Simulation summary

Within G0W0@ωB97X-D3(BJ)//ωB97X-D3(BJ), gaseous Co(CO)(NO)(PMe3) (name: carbonyl(nitrosyl)(trimethylphosphine)cobalt) (remark: not checked against measurements; spin-contaminated) is found to have an ionization energy of occupied level 37, counted from the highest, degenerate levels grouped of 24.9 eV, an ionization energy of occupied level 38, counted from the highest, degenerate levels grouped of 33.4 eV and an ionization energy of occupied level 39, counted from the highest, degenerate levels grouped of 34.3 eV.